DFT results

Task: estimate the optB88-vdW//r²SCAN+rVV10 result for the reaction O-H* + Ru(tmm)(CO)3 → O-Ru(CO)3(tmm·H)* (Ru(tmm)(CO)3 = tricarbonyl(trimethylenemethane)ruthenium) at a full inhibitor layer of butyltrihydroxysilane (bound by Si(nBu)(OH)3 → SiC4H11O3* + H*; 2.8 per nm²) on methylated amorphous SiO2 (a model of SiOCH), with 2.8 Si-CH3 and 1.4 OH per nm² (1.45 nm² cell) (remark: not checked against measurements; from a constrained structure, not a true saddle; one patch of a glass that a learned potential made; the slab may have a lower form; the true top may be higher).
Answer: ΔE_TS (vs. separated reactants) 1.38 eV, E_TS − E_IS, with the adsorbed state as initial state (IS) 2.20 eV and ΔE‡ shift of the TS level by the inhibitor (inhibited − uninhibited, best site on each) 1.15 eV

Q: What does HSE06 give for Ta on Zr's site in free-standing monolayer 1T-ZrS2 (remark: not checked against measurements)?
A: The formation energy when neutral (from bcc Ta and hcp Zr) is 2.34 eV.